With r2SCAN+rVV10, we obtain for amorphous B64Si19Al17 oxynitride with 50% N (remark: a learned potential made the glass) a Born effective charge averaged over Al atoms of 2.78 e, a Born effective charge averaged over B atoms of 2.10 e, a Born effective charge averaged over N atoms of -2.05 e, a Born effective charge averaged over O atoms of -1.76 e and a Born effective charge averaged over Si atoms of 3.28 e.

Calculations on (SiO2)0.889(Al2O3)0.111 glass with r2SCAN+rVV10 (remark: a learned potential made the glass) yield a Born effective charge averaged over Al atoms of 2.68 e, a Born effective charge averaged over O atoms of -1.63 e and a Born effective charge averaged over Si atoms of 3.19 e.

With r2SCAN+rVV10, we obtain for Si0.67La0.19Al0.14O1.117N0.479 glass (remark: a learned potential made the glass) a Born effective charge averaged over Al atoms of 2.80 e, a Born effective charge averaged over La atoms of 4.01 e, a Born effective charge averaged over N atoms of -2.30 e, a Born effective charge averaged over O atoms of -1.97 e and a Born effective charge averaged over Si atoms of 3.23 e.

Calculations on amorphous Si54B36Zn10 oxide with r2SCAN+rVV10 (remark: a learned potential made the glass; the cells have voids) yield a Born effective charge averaged over B atoms of 2.25 e, a Born effective charge averaged over O atoms of -1.61 e, a Born effective charge averaged over Si atoms of 3.24 e and a Born effective charge averaged over Zn atoms of 1.96 e.

Calculations on (TiO2)0.69(Nb2O5)0.149(HfO2)0.161 glass with r2SCAN+rVV10 (remark: a learned potential made the glass) yield a Born effective charge averaged over Hf atoms of 5.52 e, a Born effective charge averaged over Nb atoms of 6.32 e, a Born effective charge averaged over O atoms of -2.60 e and a Born effective charge averaged over Ti atoms of 5.17 e.

Calculations on amorphous Si61B39 oxide with r2SCAN+rVV10 (remark: a learned potential made the glass) yield a Born effective charge averaged over B atoms of 2.27 e, a Born effective charge averaged over O atoms of -1.59 e and a Born effective charge averaged over Si atoms of 3.25 e.

Calculations on Sn12Ge29Si9Te50 glass with r2SCAN+rVV10 (remark: a learned potential made the glass) yield a Born effective charge averaged over Ge atoms of 1.81 e, a Born effective charge averaged over Si atoms of 1.39 e, a Born effective charge averaged over Sn atoms of 3.30 e and a Born effective charge averaged over Te atoms of -2.15 e.

With r2SCAN+rVV10, we obtain for amorphous Si35Ge29Se36 (remark: a learned potential made the glass) a Born effective charge averaged over Ge atoms of 0.73 e, a Born effective charge averaged over Se atoms of -1.64 e and a Born effective charge averaged over Si atoms of 1.07 e.

Calculations on Sb37S63 glass with r2SCAN+rVV10 (remark: a learned potential made the glass) yield a Born effective charge averaged over S atoms of -2.00 e and a Born effective charge averaged over Sb atoms of 3.36 e.

With r2SCAN+rVV10, we obtain for (HfO2)0.688(ZrO2)0.201(Y2O3)0.058(TiO2)0.053 glass (remark: a learned potential made the glass) a Born effective charge averaged over Hf atoms of 4.96 e, a Born effective charge averaged over O atoms of -2.49 e, a Born effective charge averaged over Ti atoms of 4.57 e, a Born effective charge averaged over Y atoms of 3.97 e and a Born effective charge averaged over Zr atoms of 5.06 e.

With r2SCAN+rVV10, we obtain for La0.61Al0.29Ba0.1O0.866N0.389 glass (remark: a learned potential made the glass) a Born effective charge averaged over Al atoms of 2.45 e, a Born effective charge averaged over Ba atoms of 2.74 e, a Born effective charge averaged over La atoms of 3.95 e, a Born effective charge averaged over N atoms of -3.03 e and a Born effective charge averaged over O atoms of -2.56 e.

With r2SCAN+rVV10, we obtain for (ZnO)0.595(SnO2)0.324(In2O3)0.081 glass (remark: a learned potential made the glass) a Born effective charge averaged over In atoms of 3.27 e, a Born effective charge averaged over O atoms of -2.07 e, a Born effective charge averaged over Sn atoms of 3.92 e and a Born effective charge averaged over Zn atoms of 2.14 e.